Calculated properties

- LaRuIrP2 (P4/nmm), (100) surface, 6.3 Å film: HSE06 work function 3.81 eV
- TiRhGe, (11-20)-oriented film, ~9 Å thick, indexed on the ordered crystal's axes, outermost Rh replaced by Co: r2SCAN (remark: doubtful) work function 4.30 eV